{"compound": "Fe2GaC", "space_group": "P63/mmc", "method": "DFT (PBEsol)", "remark": "not the ground state", "electronic density of states near the Fermi level (within about 0.2 eV) [states/eV per atom]": 0.759, "spin polarization near the Fermi level [%]": -37.55, "Hill-averaged shear modulus G_H [GPa]": 66.50, "VRH-averaged elastic modulus E [GPa]": 180.0, "elastic stiffness coefficient c11 [GPa]": 283.8, "elastic stiffness coefficient c12 [GPa]": 160.0}
{"compound": "VPt3", "space_group": "P63/mmc", "lab value": "VPt3 (phase not stated): ordered moment = 1 μB (for V, 1.7 K, atomically ordered)", "method": "r²SCAN+SOC", "electronic density of states near the Fermi level (within about 0.2 eV) [states/eV per atom]": 0.897, "maximum atom-resolved spin moment [μB]": 1.159, "max. abs. orbital moment on a single atom [μB]": 0.051, "total-energy difference E − E_Pm-3m [meV per atom]": 24.31}